Task: estimate the DD-PBE0 result for the fluorine-on-oxygen substitutional defect in amorphous indium-gallium-zinc oxide (In:Ga:Zn molar ratio of 2:1:3) (averaged across sites, E$_F$ at the CBM, relative to half the F$_2$ and half the O$_2$ energies) (remark: a learned potential made the glass; not checked against measurements; some of its traps are shallow in r2SCAN, and may ionise in a larger cell).
Answer: charged-state formation energy (q = -1) 0.40 eV

Task: estimate the HSE06 result for interstitial K in rutile TiO2 (P42/mnm) (remark: a lower state may be missing; this method missed its lab check on levels).
Answer: 300 K emission peak width (FWHM) for capture of a VBM hole by the 0 charge state 0.65 eV

Task: estimate the RPBE//rev-vdW-DF2 result for HI adsorbed on Ru(0001) with an O precoverage of 11.8 nm⁻² (supercell area of 1.02 nm²) (remark: the same calculation in rev-vdW-DF2 missed its lab check on clean surfaces).
Answer: adsorption energy, with more negative values meaning stronger binding 0.20 eV

Q: What does HISS + transition-state theory with r²SCAN prefactors give for O-site vacancy in 1:2 In:Ga amorphous oxide (cation atomic ratio) (N = 180 atoms, sample 2) (remark: a learned potential made the glass; not checked against measurements; corrected for the glass's own relaxation)?
A: The activation energy of the defect's diffusivity at charge +2, 100 to 400 °C is 1.77 eV and the log D$_0$ (base 10, D$_0$ in cm²/s) from the Arrhenius relation D = D$_0$ exp(-E$_a$/kT), q = +2, 100 to 400 °C is -1.2.

Q: What does harmonic transition-state theory on optB88-vdW//rev-vdW-DF2 give for the elementary step NHNH* → NHN* + H* at the N/Ti-terminated (100) surface of TiN (remark: the same calculation in rev-vdW-DF2 missed its lab check on barriers)?
A: The 200 °C forward rate constant, log10(k/s⁻¹) is -2.5, the 300 °C forward rate constant, log10(k/s⁻¹) is 0.2, the 400 °C forward rate constant, log10(k/s⁻¹) is 2.1, the log10 of the backward rate constant in site⁻¹ s⁻¹ at 300 °C and unit coverages is 6.1 and the log10 of the reaction probability per incident gas molecule at 300 °C is 0.0.

Q: What does TASK on r²SCAN geometries give for SnO$_2$ (tetragonal, P42/mnm) with 2.08% Br occupancy of the O site (1.1×10²¹ cm⁻³) (periodic array of neutral dopants, at the undoped r2SCAN lattice, site symmetry m, no spin-orbit coupling) (remark: not checked against measurements; another form is close in energy, and other methods may prefer it)?
A: The ε$_F$ − ε$_c$ for rigid undoped-host bands at matched electron concentration is 1.210 eV and the density of states at E$_F$ with the host bands unperturbed and E$_F$ shifted to give the same electron concentration is 1.8e+21 per eV per cm³.

Q: What does rev-vdW-DF2 give for the elementary step TaI* + H* → Ta* + HI* on TaSi$_2$(10$\bar{1}$2) with Si termination (remark: this method puts whole depositions too far uphill)?
A: The reaction energy for separately adsorbed reactants and products is 2.66 eV.

Task: estimate the ωB97M-V//r²SCAN+rVV10 result for the reaction [C2F3O2]* + HfCl4 → Cl* + [C2F3O2]HfCl3* at a full inhibitor layer of CF3COOH (bound by CF3COOH + OH* → C2O2F3* + H2O; 4.2 per nm²), less one molecule per cell, on amorphous HfO$_2$ with 6.7×10¹⁴ OH/cm² (surface cell area 1.19 nm²) (remark: not checked against measurements; one patch of a glass that a learned potential made).
Answer: reaction energy with the products still adsorbed, referenced to the separated reactants -0.62 eV

Task: estimate the B2GP-PLYP-D3(BJ)//ωB97X-D3(BJ) result for Br⁻ production by DEA to gas-phase CCl$_2$BrI with CCl$_2$I as the neutral fragment (remark: not checked against measurements).
Answer: thermodynamic threshold energy at 0 K -1.04 eV

Q: What does optB88-vdW//r²SCAN+rVV10 give for isopropoxodimethylaluminium adsorbed on Cu$_2$O(100) surface bearing 5.6 bridging OH groups per nm², representing the native oxide of copper (surface cell area 1.43 nm²) (remark: not checked against measurements; includes a rearrangement of the surface)?
A: The adsorption energy for molecular (undissociated) adsorption, negative if favorable is -1.73 eV.

Task: estimate the r²SCAN+rVV10 result for one Na adatom on free-standing monolayer 1T-PtSe$_2$ with one Pt vacancy (adsorption site on approach from below) (remark: this method missed its lab check).
Answer: height relative to the layer mid-plane (negative below) -2.24 Å

Q: What does CCSD(T)//ωB97X-D3(BJ) give for the gas-phase dissociative ionization e⁻ + SiH(OEt) → Si(OEt)⁺ + H + 2 e⁻ (remark: not checked against measurements)?
A: The thermodynamic threshold energy at 0 K is 9.27 eV.

Q: What does B2GP-PLYP-D3(BJ)//ωB97X-D3(BJ) give for the gas-phase reaction e + TeH(CF$_3$) → CF$_3$⁺ + TeH + 2e (remark: not checked against measurements)?
A: The thermodynamic threshold energy at 0 K is 11.15 eV.

Q: What does HSE06 give for an O vacancy with 2 N in place of 2 O beside it near the interface of amorphous Al2O3 on amorphous InGaZn4O7 (0.2 Å into the amorphous Al2O3 from interface 1) (remark: one site in one model)?
A: The net spin magnetic moment in charge state +4 is 2 Bohr magnetons and the maximum Hirshfeld spin moment on a single atom (N), charge state +4 is 1.10 Bohr magnetons.

Task: estimate the r²SCAN with spin–orbit coupling result for hexagonal HfB$_2$ (r²SCAN geometry).
Answer: ballistic conductance per unit area across the (0001) plane 0.309 ×10¹⁵ S/m², ballistic conductance per unit area across the (10$\bar{1}$0) plane 0.335 ×10¹⁵ S/m², ballistic conductance per unit area across the (11$\bar{2}$0) plane 0.336 ×10¹⁵ S/m² and ballistic conductance per unit area across the (10$\bar{1}$1) plane 0.333 ×10¹⁵ S/m²

Q: What does ωB97M(2) with measured sublimation enthalpies and rev-vdW-DF2's formation energy of the solid give for the reaction Ni(tmeda)Cl2(g) + 3 SiH2Cl2(g) → NiSi2(s) + tmeda(g) + SiCl2(g) + 6 HCl(g) (tmeda: tetramethylethylenediamine) (remark: the same calculation in ωB97M-V missed its lab check)?
A: The enthalpy of reaction at 298 K is 4.69 eV.

Task: estimate the transition-state theory on rev-vdW-DF2//r²SCAN+rVV10 result for the reaction Hf(NMe2)4 → C8H23HfN4* + H* (by C-H scission; Hf(NMe2)4 = tetrakis(dimethylamido)hafnium) at a full inhibitor layer of 1-hexyne (bound by BuCCH → C6H9* + ½ H2; 5.4 per nm²) on clean W(110) (in-plane cell area 1.48 nm², pressure of the gas 10 Pa) (remark: not checked against measurements; from a constrained structure, not a true saddle; the final products' energy is unknown; with estimated vibrations).
Answer: log10 of the site-normalized net reaction rate in s⁻¹ at 150 °C, with competing channels neglected -59.7, log10 of the site-normalized net reaction rate in s⁻¹ at 250 °C, with competing channels neglected -49.6 and log10 of the site-normalized net reaction rate in s⁻¹ at 350 °C, with competing channels neglected -42.7

Task: estimate the a mean-field microkinetic model on rev-vdW-DF2 (worse than guessing on published processes) result for thermal ALD of RhSi on silicon-terminated RhSi(011) (MnP structure type, b < a < c) with RhH(PF$_3$)$_4$ as the precursor followed by SiH$_3$N(CH$_3$)$_2$ as the co-reactant (doses: 10 Pa for 2 s then 100 Pa for 10 s, with 5 s purges) (remark: this model missed its lab check; growth from the precursor alone may be false; saturation is unsure, as dense layers rebuild the surface; no growth of RhSi, with solid C favoured; that may be false, as this functional puts deposition too far uphill; not yet steady).
Answer: net Rh atom uptake per ALD cycle at 200 °C 0.00 atoms/nm², net Si atom uptake per ALD cycle at 200 °C 0.0060 atoms/nm², net Rh atom uptake per ALD cycle at 300 °C 0.010 atoms/nm², net Si atom uptake per ALD cycle at 300 °C 0.014 atoms/nm², net Rh atom uptake per ALD cycle at 400 °C 0.048 atoms/nm² and net Si atom uptake per ALD cycle at 400 °C 0.063 atoms/nm²

Q: What does scalar-relativistic PBE0 give for the oxygen–iron neutral-atom pair in isolation (lowest-lying state found, measured from the free-atom dissociation limit) (remark: not checked against measurements)?
A: The pair potential V(r) at r = 0.4 Å is 847.5 eV, the pair potential V(r) at r = 0.45 Å is 599.0 eV, the pair potential V(r) at r = 0.5 Å is 419.2 eV, the pair potential V(r) at r = 0.6 Å is 211.5 eV, the pair potential V(r) at r = 0.7 Å is 112.1 eV and the pair potential V(r) at r = 0.8 Å is 62.09 eV.

Task: estimate the r²SCAN ΔSCF on r²SCAN+rVV10 geometries result for an O atom (in CO2; bonded to C; accepting an H bond from O) of reacted CO2 (inserted into a surface Si-O bond) on dried a-SiO$_2$ with strained, exposed Si atoms and 1.4 free OH groups per nm² (θ = 0.69 nm⁻²) (remark: its lab check passed, but had no case like this; one small patch, and a learned potential made the glass; the surface is metastable, as it has a lower form; other products may be lower).
Answer: E$_B$(O 1s) (adsorbate-free surface E$_{vac}$ = 0, calibrated to one experimental line) 538.04 eV, O 1s BE shift from the substrate signal -0.13 eV, initial-state term of ΔE$_B$(O 1s) relative to the substrate line -0.37 eV and final-state contribution to the O 1s core-level shift relative to the substrate peak 0.24 eV

Q: What does rev-vdW-DF2 give for a layer of atomic O on the Al/Ni-terminated NiAl(110) surface (θ_O = 10.0 atoms/nm²) (remark: this method missed its lab check on pure metals)?
A: The mean adsorption energy per O atom (O taken from gaseous H2O minus H2, negative if exothermic) is -1.10 eV.

Task: estimate the LDA result for wurtzite-type GaN (single-domain (0001) epitaxial film, -1% in-plane biaxial strain) (remark: not checked against measurements).
Answer: d$_{33}$,eff of a clamped film along the film normal 1.65 pm/V

Q: What does r²SCAN+rVV10//rev-vdW-DF2 give for the reaction CH2C(CH)CH* → CH2CCH* + CH* on Ru/Si-terminated CsCl-type RuSi(110) (remark: not checked against measurements)?
A: The reaction energy for separately adsorbed reactants and products is 0.33 eV.

Task: estimate the HISS result for interstitial H near the interface of nitrided SiO2 on 4H-SiC(11-20) (3.8 Å into the 4H-SiC from interface 2, bonded to 1 C + 1 Si at charge +1, bonded to 3 Si at charge -1) (remark: one site in one model; shallow levels aren't counted).
Answer: stable charge state in the p-type limit (E$_F$ at the top of the 4H-SiC valence band) 1 e and defect charge state with the Fermi level at the conduction band edge of 4H-SiC -1 e

Task: estimate the r2SCAN result for In on Si's site next to interstitial O in diamond cubic Si (Fd-3m) (charge 0, Cs symmetry, local vibrational mode: the 2nd highest of 2, mostly of atoms other than the defect's O).
Answer: vibrational frequency in the harmonic approximation 615 1/cm, ω$_{harm}$ (64-site cell, 1 k-point) 623 1/cm and ω$_{harm}$ (¹⁶O→¹⁸O at defect O) 613 1/cm

Q: What does HSE06 + transition-state theory with a kT/h prefactor give for a near-interface Ge dangling bond with two Si and one Ge back-bonds at SiO$_2$ on strain-relaxed Si$_{0.5}$Ge$_{0.5}$(001) (1.4 Å into the Si0.5Ge0.5 from interface 1, total charge 0, reaction: Ge-H → bare Ge + H in a nearby bond) (remark: one path at one site in one model; this method missed its lab check)?
A: The log10(k$_{forward}$ [s⁻¹]), ZPE included, at 125 °C is -14.2, the log10(k$_{forward}$ [s⁻¹]), ZPE included, at 400 °C is -2.9, the decadic logarithm of the ZPVE-corrected rate constant of the reverse reaction in s⁻¹ at 125 °C is 6.4 and the decadic logarithm of the ZPVE-corrected rate constant of the reverse reaction in s⁻¹ at 400 °C is 9.3.

Q: What does LAK on r²SCAN geometries give for interstitial H (charge 0; as H on metal; nearest metals Zn at 1.7 Å, In at 2.5 Å, Zn at 3.1 Å, In at 3.1 Å and In at 3.3 Å) in a-InGaZnO (In:Ga:Zn = 5:1:6) (remark: not checked against measurements; a learned potential made the glass; the structure isn't a minimum in HSE06; this form is never the stable one in HSE06)?
A: The RMS field spread σ$_B$ of the whole In, Ga and H EPR hyperfine pattern about its center of gravity is 19.6 mT, the standard deviation σ of the entire In, Ga and H hyperfine pattern in ESR after removing the nucleus with the largest contribution is 13.5 mT and the fractional spin participation ratio in a supercell of approximately 160 atoms is 0.031.

Q: What does BEEF-vdW on rescaled rev-vdW-DF2 geometries give for B_Si in ScSi(010) (Sc-terminated, site depth 0.4 Å) (axes c < a < b) (remark: the same calculation in rev-vdW-DF2 missed its lab check on pure metals; run without spin, though it may be magnetic; reference state: run without spin, though it may be magnetic)?
A: The segregation energy ΔE$_{seg}$ referenced to a like site 5.4 Å beneath the surface (negative values favour this site) is -0.06 eV.

Q: What does r²SCAN+rVV10 give for h-BN monolayer, free-standing, with a 21.8° tilt grain boundary of 5- and 7-membered rings with like-atom N-N bonds, and one Mn atom (as adsorbed, incident from above, supercell with 96 atoms in the sheet) (remark: the cell has a second, opposite boundary)?
A: The highest occupied level relative to vacuum on the atom side is -4.39 eV and the energy of the lowest unoccupied state referenced to the atom-side vacuum level is -2.64 eV.

Task: estimate the HSE06 + Boltzmann transport with a constant mean free path result for hexagonal Mg$_3$Au (P6$_3$/mmc, no. 194) (r²SCAN geometry) (remark: the same calculation in r2SCAN missed its lab check).
Answer: apparent carrier concentration from the magnitude of the mean Hall coefficient at 295 K 2.50 ×10²² cm⁻³ and Hall mobility per nm of mean free path at 295 K 1.70 cm²/Vs

Q: What does r2SCAN give for an O atom (bonded to 1 In, 2 Ga and 1 Zn; 3.18 Å from the defect) at interstitial H (charge +1; as a hydroxyl; nearest metals Zn at 2.3 Å, In at 2.7 Å, In at 2.7 Å, In at 2.8 Å and Zn at 3.0 Å) in amorphous InGaZnO4 (cooled at 3 K/ps) (remark: not checked against measurements; a learned potential made the glass; without the cell's charged background, about 0.2 eV higher per unit of positive charge; with the core hole its sign may differ)?
A: The initial-state oxygen 1s core-electron binding energy minus its mean value in the film without defects is 0.14 eV and the defect-induced initial-state shift in the O 1s binding energy of the same atom is -0.01 eV.

Task: estimate the PBEsol result for wz-ZnO with a cation-site Mg concentration of 33.3% (biaxially strained (+1%) (0001) film, single Zn$_{32}$Mg$_{16}$O$_{48}$ SQS, coherent polarization reversal through the layered hexagonal phase) (remark: the same calculation in r2SCAN+rVV10 missed its lab check; real films switch at far lower fields).
Answer: intrinsic coercive field from the maximum slope of the switching path, forward 18.5 MV/cm and intrinsic switching field from the maximum slope of the energy path, backward 18.6 MV/cm